Simulation summary

compound  space group  case  method  result
Zr2Si  I4/mcm, no. 140  -  OFR2  electronic density of states near the Fermi level (within about 0.4 eV) 0.578 states/eV per atom
Ta3Cu2AuZn6  Cmmm  -  HSE12s+SOC  electronic density of states near the Fermi level (within about 0.4 eV) 0.300 states/eV per atom
WPt14Pd  P4/mmm, no. 123  neutral Pt-site vacancy (V_Pt) (site 4 of 5), 32-site supercell  r2SCAN  electronic density of states near the Fermi level (within about 0.4 eV) 1.091 states/eV per atom
MnNi3S4  P-43m, no. 215  substitutional Sb on the Mn site (Sb_Mn), site fraction 1/4  LDA  electronic density of states near the Fermi level (within about 0.4 eV) 0.737 states/eV per atom
Ti2NbB4  Immm, no. 71  neutral Nb-site vacancy (V_Nb), 35-site supercell  optB88-vdW  electronic density of states near the Fermi level (within about 0.4 eV) 0.425 states/eV per atom
CaV2O4  Cmcm, no. 63  substitutional Ti on the vanadium site (Ti_V), site fraction 1/12  r2SCAN  electronic density of states near the Fermi level (within about 0.4 eV) 0.399 states/eV per atom; degree of spin polarisation around EF 86.90 %; total magnetic moment per cell 22.64 Bohr magnetons; largest on-site spin moment 1.868 Bohr magnetons
TaS2  R-3m, no. 166  substitutional Na on the Ta site (Na_Ta), site fraction 1/8  HSE06+D3(BJ)  electronic density of states near the Fermi level (within about 0.4 eV) 0.266 states/eV per atom
TaPt9Cu2  P4/mmm, no. 123  substitutional Nb on the Ta site (Nb_Ta), site fraction 1/4  HSE06  electronic density of states near the Fermi level (within about 0.4 eV) 0.643 states/eV per atom